Computed values

compound	system	functional	remark	estimated outward translational kinetic energy of emitted HfCl₄ far from the surface, given a recoil of 4.046 eV [eV]
initially clean a-HfO₂ carrying 7.5 HCl per square nanometre	recoil ejection of HfCl4 from the surface, whole-group outward normal kick of HfCl₄ (shared ligands counted), surface bonds 2 Hf-Cl + 2 Cl-Hf, Hf depth 2.09 Å below the highest atom, 1.19 nm² cell at 0 K	r2SCAN molecular dynamics	not checked against measurements; may be off, as the trajectory didn't conserve energy well; a learned potential made the glass	0.23